Computed values

With r²SCAN, we obtain for the (110) V₉Mo surface [#12] (t_film = 8.0 Å) a surface energy per unit area of 2.88 J/m². With PET-MAD-S 1.6 (machine-learned potential), we obtain for the (311) L12 TiIr₃ surface [#221] (t_film = 4.6 Å) a surface energy per unit area of 3.18 J/m². Calculations on the (100) ordered CdS₀.₈Se₀.₂ surface [#82] (t_film = 13.9 Å) with HISS+SOC (remark: doubtful: it includes the strain energy of another functional's geometry) yield a surface energy per unit area of 0.82 J/m². With r²SCAN, we obtain for the (010) surface of Au4CuGa [Cmmm] (16.3 Å film) a surface energy per unit area of 0.83 J/m². With r2SCAN+SOC, we obtain for the (10-10) YPtSn surface [#189] (t_film = 6.4 Å) (remark: doubtful: it includes the strain energy of another functional's geometry) a surface energy per unit area of 1.38 J/m². Calculations on the (11-20) ordered Mg₀.₅Cd₀.₅Se₀.₅Te₀.₅ surface [#160] (t_film = 11.0 Å) with GGA-PBEsol yield a surface energy per unit area of 0.33 J/m². Calculations on the (11-20) CdGaAsS surface [#160] (t_film = 8.1 Å) with GGA-PBEsol yield a surface energy per unit area of 0.52 J/m². With PET-OMat-S (machine-learned potential), we obtain for the (101) Y₂RhAl₄Ge₂ surface [#139] (t_film = 8.1 Å) a surface energy per unit area of 1.26 J/m². Calculations on the (101) Ag₉Cu surface [#123] (t_film = 8.5 Å) with EAM (force field) yield a surface energy per unit area of 1.04 J/m². With LAK, we obtain for the (110) FrAt surface [#221] (t_film = 16.5 Å) (remark: doubtful: it includes the strain energy of another functional's geometry) a surface energy per unit area of 0.16 J/m². Calculations on the (110) chalcopyrite In₀.₅Ga₀.₅Sb surface (t_film = 13.4 Å) with r²SCAN yield a surface energy per unit area of 0.50 J/m². With SevenNet-0 (machine-learned potential), we obtain for the (100) AgCu₉ surface [#65] (t_film = 7.3 Å) a surface energy per unit area of 1.38 J/m².